First-principles data

HSE06 (relaxed in HSE06) predicts that O-site F in amorphous In-Zn mixed oxide ([In]:[Zn] = 1:2) (O site, d(O–Zn) = 1.95, 2.03 Å and d(O–In) = 2.12, 2.51 Å in the pristine structure) (remark: a learned potential made the glass; not checked against measurements; one site in one model) has a (-/+) defect level below the bottom of the conduction band of -0.92 eV. HSE06 ΔSCF on r2SCAN geometries predicts that a Ga atom (neighbours O at 1.84, 1.86 and 1.89 Å; H at 1.53 Å; nearest metal Zn at 2.85 Å; 1.53 Å from the defect) at an O vacancy holding one H (charge -1; as H on metal; the missing O was bonded to 2 In and 1 Ga; nearest metals In at 1.6 Å, In at 2.0 Å, In at 2.9 Å, In at 3.5 Å and Ga at 3.5 Å) in InGaZnO4 (amorphous, low density, 5.24 g/cm³) (remark: not checked against measurements; a learned potential made the glass; metals trap two of the electrons, and in HSE06 such forms are almost never as stable as charge +1; without the cell's charged background, about 0.2 eV higher per unit of positive charge) has a Ga 2p binding energy relative to the average for gallium in the defect-free film of 0.29 eV. ωB97M-V//r2SCAN+rVV10 gives HfCl4 adsorbed on amorphous SiO2 with 4.1 F per nm² (1.45 nm² cell) (remark: not checked against measurements; one patch of a glass that a learned potential made; the slab has a lower form) a molecular E_ads, negative for exothermic adsorption of -0.67 eV. rev-vdW-DF2 on r2SCAN+rVV10 geometries predicts that one Kr atom in ZrO2 in the amorphous state (most stable site in a single supercell, center 2.1 Å from the nearest unperturbed host atom, shortest guest–host distance d(Kr–O) = 2.70 Å) (remark: not checked against measurements; a learned potential made the glass; bonds of the glass change) has an energy of solution from the gas phase (negative if energetically favourable) of 1.67 eV. RPBE ΔSCF on r2SCAN+rVV10 geometries gives an N atom (in C8H20N2Si; bonded to H, C and Si) of reacted SiH2(NHtBu)2 (split into C8H21N2Si (on Ru) and H (on Ru)) on Ru(0001) (clean surface) (adsorbate coverage of 0.63 per nm²) (remark: its lab check passed, but had no case like this; other products may be lower) a N 1s binding energy (referenced to the Fermi level, calibrated to one measured line) of 397.87 eV. optB88-vdW//r2SCAN+rVV10 gives the reaction RuO4 → RuO3* + O* at a full inhibitor layer of trimethoxy(propyl)silane (bound by Si(nPr)(OMe)3 → SiC5H13O2* + CH3O*; 1.7 per nm²), less one molecule per cell, on bare TiN(100) surface (1.78 nm² surface unit cell) (remark: not checked against measurements; its electronic state is in doubt; other bonds change too) an energy of the adsorbed products relative to the separated reactants of -8.24 eV. scalar-relativistic r2SCAN gives an isolated system of one neutral sulfur atom and one neutral rhenium atom (lowest state found, impact parameter b = 0, vs. Ecm) (remark: not checked against measurements; lacks spin-orbit coupling, which matters here) a turning-point distance for a collision energy of 1 eV of 1.651 Å, a turning-point distance for a collision energy of 3 eV of 1.595 Å, a turning-point distance for a collision energy of 10 eV of 1.471 Å, a turning-point distance for a collision energy of 30 eV of 1.293 Å and a turning-point distance for a collision energy of 100 eV of 1.046 Å. DD-RSH-CAM gives vanadium on the Ga site in zinc-blende gallium monophosphide (F-43m, cubic) (remark: this method missed its lab check on levels) a photoluminescence linewidth at 300 K for recombination of a valence-band hole with the defect in charge state -1 of 0.27 eV. PBEsol predicts that the band of the Mo-F stretch of F bonded to Mo (2 modes per cell) at the reacting site before the step O-MoF5* + H2O → O-MoF4(OH)* + HF (earlier: MoF6 binds at O-H and loses F as HF) on hydroxylated α-Al2O3(0001), with 15.3 bridging OH per nm² (1.4 nm² cell) has an average length of the stretching bonds of 1.858 Å. PBEsol gives Al diffusion along the coincidence interface of Cu(111) with C-terminated 3C-SiC(-1-1-1) (near-coincidence 13:9 cell, rotated through 13.9°, SiC layer under -1.4% and -1.4% in-plane strain) (remark: the same calculation in r2SCAN missed its lab check; an idealized interface) a segregation energy from the Cu lattice interior, most stable bulk site as reference (negative = stable segregation) of -0.32 eV. optB88-vdW//rev-vdW-DF2 gives the H-transfer step from adsorbed CH3N to the W(110) surface, CH3N* → CH2N* + H* (remark: not checked against measurements) a surface reaction energy ΔE, each adsorbate in its own cell of -0.13 eV. PBEsol on HSE06 geometries gives a Si monovacancy (VSi) in 4H-carborundum (P6_3mc, hexagonal) (4H polytype, charge -3, spin 1/2, on the quasi-cubic site of Si, about Cs symmetry, nucleus: C with 4 Si at 1.88 to 1.90 Å, 2.99 Å from the atom with the most spin, mean of 2 alike) (remark: a mean over unlike nuclei or directions) an isotropic ¹³C hyperfine coupling constant of 3.49 MHz, a b(¹³C) (where A∥ = a + 2b) of 1.17 MHz and a site spin magnetisation (Voronoi-cell integration) of 0.008 electrons. r2SCAN+rVV10 on rev-vdW-DF2 geometries gives an ordered monolayer of the carboxylic acid C19H38O2 (R-COOH → RCOO* + ½ H2, R = octadecyl) on bare Ir(111) (4.49 molecules per nm², 2 per cell) (remark: not checked against measurements; a thicker slab probably binds a little more strongly) a ΔE_rxn per molecule (vs uncoated surface + gas, negative if favourable) of -2.50 eV. ωB97M-V//ωB97X-D3(BJ) predicts that the gas-phase dissociative electron attachment e⁻ + mmp → CH3OCH2C(CH3)2 + O⁻ (parent molecule: 1-methoxy-2-methyl-2-propoxyl radical) (remark: not checked against measurements) has a thermodynamic threshold energy at 0 K of 2.55 eV. CCSD(T)//PBE0-D3(BJ) predicts that the gas-phase reaction Se(OtBu)2 → Se(OtBu) + OtBu (remark: not checked against measurements) has a bond-breaking enthalpy at 298 K of 252.0 kJ mol⁻¹. harmonic transition-state theory on r2SCAN+rVV10//rev-vdW-DF2 gives the reaction AlHCl2* → AlHCl* + Cl* on Ni(111) (remark: the same calculation in rev-vdW-DF2 missed its lab check on barriers; DFT didn't follow the whole path) a log10(kf/s⁻¹) at 200 °C of 12.3, a log10(kf/s⁻¹) at 300 °C of 12.3, a log10(kf/s⁻¹) at 400 °C of 12.3, a log10 of the site-normalized backward rate constant in s⁻¹ at unit coverages, 300 °C of 10.9 and a log10 of the reaction probability per gas-surface collision at 300 °C of 0.0.